{"compound": "Si", "system": "rhodium at a substitutional site, spin state with total moment 0 μB for defect charge +1 and 1 μB for defect charge 0", "method": "hybrid DFT (HSE06)", "remark": "such energies were too low in their lab check", "vertical emission energy for radiative electron capture at charge state +1 [eV]": 0.39, "vertical photoionization energy for electron emission from charge state 0 [eV]": 0.74, "vertical PL energy, valence band hole captured by the defect at q = 0 [eV]": 0.40, "E_opt (vertical), hole photoionization to the valence band from charge +1 [eV]": 0.75}
{"compound": "zinc-blende SiGe", "system": "cobalt in an interstitial position, ordered alloy, total magnetic moment 2 μB for q = +1 and 3 μB for q = 0", "method": "DFT (r2SCAN)", "remark": "such energies were too low in their lab check", "vertical emission energy for radiative electron capture at charge state +1 [eV]": 0.08, "vertical photoionization energy for electron emission from charge state 0 [eV]": 0.11, "vertical PL energy, valence band hole captured by the defect at q = 0 [eV]": 0.67, "E_opt (vertical), hole photoionization to the valence band from charge +1 [eV]": 0.69}
{"compound": "4H-SiC", "space_group": "P63mc", "system": "interstitial B, net spin 1 μB at charge +2 and 0 μB at charge +1", "method": "HISS", "remark": "such values missed their lab check", "vertical emission energy for radiative electron capture at charge state +2 [eV]": 1.31, "vertical photoionization energy for electron emission from charge state +1 [eV]": 2.52, "vertical PL energy, valence band hole captured by the defect at q = +1 [eV]": 1.16, "E_opt (vertical), hole photoionization to the valence band from charge +2 [eV]": 2.37}
{"compound": "baddeleyite-type HfO₂", "system": "cobalt substituting for hafnium, overall spin moment 2 μB when the defect charge is +1, 3 μB when it is 0, metastable arrangement when it is 0", "method": "hybrid DFT (HSE06)", "remark": "the same atoms are lower as another defect; the spin is unsure; a lower electronic state was found; such energies were too low in their lab check", "vertical emission energy for radiative electron capture at charge state +1 [eV]": 3.80}